Computed values

compound & symmetry & case & method & result \\
\hline
Al3Se2Te2 & No. 12 & +1.5% biaxial strain parallel to (100), zero out-of-plane strain & r2SCAN meta-GGA & average nearest-neighbor distance 2.616 angstrom; minimum distance from Al to its nearest neighbors 2.539 angstrom; maximum first-shell Al–neighbour separation r_max 2.990 angstrom \\
C4HfTi3 & No. 65 & -2% (001) biaxial strain & HSE06 hybrid DFT & calculated energy band gap 0.00 eV \\
Mn2Ni5Si & Pbam & - & r2SCAN meta-GGA & a 4.969 angstrom; lattice parameter b 9.821 angstrom; length of lattice vector c 3.710 angstrom; theoretical density 7.913 g/cc; average nearest-neighbor distance 2.420 angstrom \\
Hf2Rh2Zn & No. 71 & - & SevenNet-l3i5 (machine-learned potential) & lowest optical phonon frequency at Γ (imaginary shown as negative) 67.15 cm^-1 \\